formula; case; functional; remark; result
thermal ALD of CoSi on Co/Si-terminated CoSi(100) from Co(acac)3, then Si2Cl6, then H2; doses: 10 Pa for 2 s then 100 Pa for 10 s then 100 Pa for 10 s, with 5 s purges, acac: acetylacetonate; a mean-field microkinetic model on r2SCAN+rVV10//rev-vdW-DF2 (worse than guessing on published processes); "this model missed its lab check; the model has no sink for the precursor's carbon, so any that stays limits growth; some by-products' volatility is assumed; the slab's lower magnetic state isn't used; no growth of CoSi, with solid SiC favoured; that may be false, as this functional puts deposition too far uphill; not yet steady"; "net growth per cycle of cobalt at a deposition temperature of 200 °C 0.00 atoms/nm²; net growth per cycle of silicon at a deposition temperature of 200 °C 0.00 atoms/nm²"
thermal ALD of CoSi2 on Si-terminated CoSi2(111) from Co(CH2CHCH2)(CO)3, then SiH4, then H2; doses: 10 Pa for 2 s then 100 Pa for 10 s then 100 Pa for 10 s, with 5 s purges; a mean-field microkinetic model on optB88-vdW//rev-vdW-DF2 (worse than guessing on published processes); "this model missed its lab check; growth from the precursor alone may be false; the model has no sink for the precursor's carbon, so any that stays limits growth; self-limited growth, with solid C favoured"; "net growth per cycle of cobalt at a deposition temperature of 300 °C 1.1 atoms/nm²; net growth per cycle of silicon at a deposition temperature of 300 °C 2.1 atoms/nm²"